First-principles data

Compound & Space group & Method & Bulk modulus [GPa] \\
\hline
SrV2O6 & Cmc21 & DFT (r2SCAN) & 56 \\
Ca1 In4 Ir3 & P4/mmm & DFT (r2SCAN) & 116 \\
Be1 C1 Sc3 & Pm$\bar{3}$m & DFT (r2SCAN) & 99 \\
BiMg2AlO6 & C2/m & DFT (r2SCAN) & 112 \\
LaNiPt4 & P-6m2 & DFT (r2SCAN) & 188 \\
I2 Sr1 & Fm$\bar{3}$m & r2SCAN+rVV10 & 26 \\
KPbPS4 & Pnma & r2SCAN+rVV10 & 24 \\
Ge2 O6 Si1 & Pmc2$_{1}$ & r2SCAN+rVV10 & 84 \\
Cl2 F2 Th1 & P2$_{1}$/m & r2SCAN+rVV10 & 38 \\
Ag2 O7 Sr1 Ta2 & C2/m & DFT (r2SCAN) & 134 \\
N1 Ru2 Si1 Sm1 & Cmcm & DFT-PBE & 185 \\
TaPtSi & P-62m & DFT (r2SCAN) & 238 \\
Bi1 Ca1 Cu1 & P6$_{3}$mc & DFT (r2SCAN) & 44 \\
D019 YAl3 & P63/mmc & DFT (r2SCAN) & 74 \\
Mg1 Mo2 Nd2 O10 & P2$_{1}$/c & r2SCAN+rVV10 & 70 \\
As2 Au3 K3 & R$\bar{3}$m & r2SCAN+rVV10 & 29 \\